1. a-SiO2 with 4.1 surface OH sites per nm², band of the umbrella of CH3 bonded to C (2 modes per cell) at the reacting site after the step O-H* + O-Hf(NEtMe)3* → (O)2Hf(NEtMe)2* + HNEtMe (earlier: Hf(NEtMe)4 binds at O-H and loses NEtMe as HNEtMe), 1.5 nm² surface cell: r²SCAN+rVV10 (remark: not checked against measurements; one small patch, and a learned potential made the glass; the product may have lower forms) I_IR per cell (E ⊥ surface) 4.5 km/mol
2. (110) surface of silicon covered by hydrogen atoms, band of the Ge-H stretch of GeH bonded to three Si (one mode per cell) at the reacting site before the step H* + H* → H2(g) (at two bonded surface atoms (Si-H and Ge-H)), 1.3 nm² surface cell: r²SCAN+rVV10 (remark: not checked against measurements; this method's intensities are noisy on Si and Ge, and weak ones by twofold or more) I_IR per cell (E ⊥ surface) 14 km/mol
3. β-Si3N4(0001) surface terminated with 6.0 NH2 and 6.0 NH per nm², band of the antisymmetric N-H stretch of hydrogen-bonded NH2 bonded to Si (the lower in wavenumber of 2 such; 3 modes per cell) at the reacting site after the step N-MoF5* + NH3 → N-MoF4(NH2)* + HF (earlier: MoF6 binds at N-H and loses F as HF; one surface proton had also moved), 1.5 nm² surface cell: DFT (PBEsol) (remark: not checked against measurements; the product may have lower forms) I_IR per cell (E ⊥ surface) 50 km/mol
4. hydroxylated (-111)-oriented monoclinic HfO2 surface with 2.3 × 10¹⁴ terminal and 2.3 × 10¹⁴ bridging OH per cm², band of the antisymmetric C-H stretch of CH3 bonded to N (the higher in wavenumber of 2 such; 2 modes per cell) at the reacting site after the step O-H* + SiMe2(NMe2)2 → O-SiMe2(NMe2)* + HNMe2, 1.3 nm² surface cell: r²SCAN+rVV10 (remark: not checked against measurements; the product may have lower forms) I_IR per cell (E ⊥ surface) 0.4 km/mol